Calculated properties

crystal; symmetry; case; functional; remark; result
quartz (silicon(IV) oxide); No. 154; C_{Si}–F_{O} pair, charge 0, spin 1/2, about C1 symmetry, nucleus: F with 1 Si at 1.58 Å, part of the defect, 2.85 Å from the atom with the most spin; DD-PBE0 on HSE06 geometries; -; "isotropic ¹⁹F hyperfine coupling constant 15.1 MHz; axial component b of the fluorine-19 hyperfine interaction (A∥ = a_iso + 2b) 2.26 MHz; Voronoi spin population of the atom 0.002 electrons"
baddeleyite-type hafnium(IV) oxide; -; F_{O}–F_{i} pair, charge +1, spin 1/2, on the O site with 3 Hf at a mean 2.08 Å, about C1 symmetry, nucleus: F with 3 Hf at 2.15 to 2.43 Å and 1 F at 2.29 Å, part of the defect, 3.69 Å from the atom with the most spin; r2SCAN on HSE06 geometries; "a lower, rearranged state exists; in a test radical the isotropic part was over 25% off the all-electron value"; "isotropic ¹⁹F hyperfine coupling constant -0.89 MHz; axial component b of the fluorine-19 hyperfine interaction (A∥ = a_iso + 2b) 1.95 MHz"
β-carborundum; -; F_{C}, 3C polytype, charge +2, spin 1/2, about C3v symmetry, nucleus: F with 1 Si at 1.82 Å, part of the defect, 2.35 Å from the atom with the most spin; DD-PBE0 on HSE06 geometries; probably depends on the cell's size; "isotropic ¹⁹F hyperfine coupling constant 1050 MHz; axial component b of the fluorine-19 hyperfine interaction (A∥ = a_iso + 2b) 4.81 MHz; Voronoi spin population of the atom 0.047 electrons"
indium gallium zinc oxide; No. 10; F_{O}–F_{i} pair, Ga and Zn ordered in rows, charge +1, spin 1/2, on the O site with 2 Ga and 2 Zn at a mean 1.99 Å, about C1 symmetry, nucleus: F with 1 Ga at 1.91 Å and 2 Zn at 1.95 to 2.07 Å, part of the defect, 2.33 Å from the atom with the most spin; PBEsol on HSE06 geometries; in a test radical the isotropic part was over 25% off the all-electron value; "isotropic ¹⁹F hyperfine coupling constant 3.10 MHz; axial component b of the fluorine-19 hyperfine interaction (A∥ = a_iso + 2b) 43.5 MHz"